Simulation summary

rhombohedral Bi2Se3 (R-3m), As on Bi's site | DD-RSH-CAM | dNN(As–Se) at q = 0 2.49 Å | arsenic displacement from the lattice site in the 0 charge state 0.09 Å